Task: estimate the HSE06 result for the (101) surface of HfTa2Ge2 [P4/mbm] (12.5 Å film).
Answer: N(E) within ~0.2 eV of EF 0.321 states/eV per atom